Formula	Case	Functional	Remark	Result
amorphous In-Ga oxide (In:Ga = 3:1)	O atom (neighbours Ga at 1.86 Å (which has 5 O), In at 2.19 Å (6 O), In at 2.23 Å (4 O), In at 2.24 Å (6 O); 3.26 Å from the defect) at an O vacancy holding one H (charge -1; as H on metal; the missing O was bonded to 4 In; nearest metals In at 2.0 Å, In at 2.3 Å, In at 2.3 Å, In at 2.3 Å and In at 3.6 Å)	LAK ΔSCF on r2SCAN geometries	not checked against measurements; a learned potential made the glass; it may ionize in a larger cell; metals trap two of the electrons, and in HSE06 such forms are almost never as stable as charge +1; without the cell's charged background, about 0.2 eV higher per unit of positive charge	E<sub>B</sub>(O 1s) − ⟨E<sub>B</sub>(O 1s, defect-free film)⟩ -0.66 eV
aqueous conversion of [VO(C6H5O2)2(H2O)2]⁺ (distorted octahedral, singlet, ligand bound by 2 phenolic O and 1 phenolic OH, protonated at coordinated phenolic O and phenolic O) to [VO(C6H5O2)2(H2O)3]⁺ (octahedral, singlet, ligand bound by 2 phenolic O, protonated at phenolic O ×2)	balanced by liquid water; ligand, in any protonation state: catecholate	r2SCAN-D4/SMD//B3LYP-D4 with no outer waters	not checked against measurements	standard Gibbs energy difference (products − reactants) at 25 °C 28.5 kJ mol⁻¹